Compound	Space group	Functional	Remark	Result
Mg4Zn2Te3S3	P1	LDA	-	hole mass (harmonic mean over directions) 0.500 m_e
Cs2Li2MgZnS4	C222	TASK	doubtful	hole mass (harmonic mean over directions) 2.046 m_e
RbNa2AgS2	Pnnm	PBEsol	-	hole mass (harmonic mean over directions) 1.721 m_e; shear modulus (Hill average) 7.96 GPa; Young's modulus (Hill average) 20.12 GPa; highest zone-centre vibration of the computed cell 357.8 cm⁻¹; Poisson's ratio (Hill average) 0.264; longitudinal speed of sound in a polycrystal 2.848 km/s
KCs2BP2	I4/mmm	r2SCAN	-	hole mass (harmonic mean over directions) 0.927 m_e
RaAlInBr6	R3	SOGGA	doubtful	hole mass (harmonic mean over directions) 2.164 m_e
CsKTe	P42/mmc	PBEsol+D3(BJ)	-	hole mass (harmonic mean over directions) 1.520 m_e
RbAgCl2	P4/nmm	r2SCAN	doubtful	hole mass (harmonic mean over directions) 1.690 m_e
AlInGa4P4Sb2	C2	PBEsol	-	hole mass (harmonic mean over directions) 0.145 m_e; shear modulus (Hill average) 37.76 GPa; Young's modulus (Hill average) 95.67 GPa; highest zone-centre vibration of the computed cell 399.0 cm⁻¹; energy of mixing from InGa2P2Sb and AlGa2P2Sb in the Imm2 structure -0.587 meV/atom; Poisson's ratio (Hill average) 0.267
BaSn2O3	Imma	LAK	-	hole mass (harmonic mean over directions) 0.397 m_e
ordered SrSe0.25Te0.75	Cmmm	PBEsol	-	hole mass (harmonic mean over directions) 0.366 m_e; shear modulus (Hill average) 23.34 GPa; Young's modulus (Hill average) 58.05 GPa; Poisson's ratio (Hill average) 0.243; longitudinal speed of sound in a polycrystal 3.749 km/s
BiSbOSe2	Cmc21	PBEsol	-	hole mass (harmonic mean over directions) 0.462 m_e; highest zone-centre vibration of the computed cell 389.0 cm⁻¹
Zr2S4Br3Cl	P1	rev-vdW-DF2	-	hole mass (harmonic mean over directions) 1.789 m_e
lithium hexafluoroplumbate(IV)	P-31m	revTPSS	doubtful	hole mass (harmonic mean over directions) 6.032 m_e
Sr3TaVO8	R3m	PBEsol	doubtful	hole mass (harmonic mean over directions) 2.407 m_e
BaSrAg2As2	P-3m1	r2SCAN	doubtful: the gap is so narrow that the bands may be inverted	hole mass (harmonic mean over directions) 0.051 m_e
Rb2NaInBr4	P2/m	LDA	doubtful	hole mass (harmonic mean over directions) 1.246 m_e
BaSrSnTe3	C2/m	r2SCAN	-	hole mass (harmonic mean over directions) 0.501 m_e; shear modulus (Hill average) 17.91 GPa; Young's modulus (Hill average) 44.67 GPa; highest zone-centre vibration of the computed cell 141.3 cm⁻¹; energy of mixing from Ba2SnTe3 and Sr2SnTe3 in the P-3m1 structure -0.052 meV/atom; Poisson's ratio (Hill average) 0.247
ordered Sr0.25Ba0.75S	R-3m	AM05	-	hole mass (harmonic mean over directions) 0.563 m_e
Cu2MnSiSe2Te2	Fmm2	HISS	-	hole mass (harmonic mean over directions) 0.332 m_e; largest spin moment on one atom 4.628 μB
SrSnO2	Pmmn	BEEF-vdW	doubtful	hole mass (harmonic mean over directions) 1.994 m_e
Cd2Zn2S3Se	Pm	PBEsol	-	hole mass (harmonic mean over directions) 0.325 m_e; shear modulus (Hill average) 23.01 GPa; Young's modulus (Hill average) 61.78 GPa; Poisson's ratio (Hill average) 0.343; longitudinal speed of sound in a polycrystal 4.441 km/s
BaMgO2	P4/nmm	r2SCAN	doubtful	hole mass (harmonic mean over directions) 1.535 m_e
SbGa3Se4TeS	Cm	vdW-DF-C09	doubtful	hole mass (harmonic mean over directions) 1.165 m_e
ScAuOSe	Cmme	r2SCAN	-	hole mass (harmonic mean over directions) 0.258 m_e